| Compound | Space group | Case | Method | Remark | Result |
|---|---|---|---|---|---|
| Ca2CuO3 | #71 | +2% biaxial strain in the (100) plane | MS0 | - | electronic DOS in a window of about ±0.2 eV centered on the Fermi energy 0.117 states/eV per atom |
| In2Ga3N3Sb2 | R3m | - | GGA-PBEsol | doubtful | electronic DOS in a window of about ±0.2 eV centered on the Fermi energy 0.212 states/eV per atom |
| Mn4Al3Si | P4/mmm | - | DFT-LDA | - | electronic DOS in a window of about ±0.2 eV centered on the Fermi energy 0.999 states/eV per atom; spin polarization near EF -42.57 %; maximum spin magnetic moment on a single atom 1.807 μB |
| Hf2Ru | I4/mmm | on the lattice of Ti2Ru | r²SCAN | - | electronic DOS in a window of about ±0.2 eV centered on the Fermi energy 0.680 states/eV per atom; average band velocity magnitude at EF 4.773 10⁵ m/s; polarization-averaged intraband plasma energy 5.919 eV; intraband plasma frequency ωp (E ∥ ab) 6.622 eV; Drude plasma energy ħω_p along the c axis 4.171 eV; ρ0λ averaged over transport directions 8.094 10⁻¹⁶ Ω m² |
| Hf2VSi2Ge | #65 | - | r²SCAN+rVV10 | - | electronic DOS in a window of about ±0.2 eV centered on the Fermi energy 0.578 states/eV per atom |
| Ni6GeAs | #123 | - | N12 | - | electronic DOS in a window of about ±0.2 eV centered on the Fermi energy 0.579 states/eV per atom |
| Hf5Cu | #123 | - | DFT-LDA | - | electronic DOS in a window of about ±0.2 eV centered on the Fermi energy 1.150 states/eV per atom |
| Zr2WN3 | #164 | - | rev-vdW-DF2 | - | electronic DOS in a window of about ±0.2 eV centered on the Fermi energy 0.449 states/eV per atom |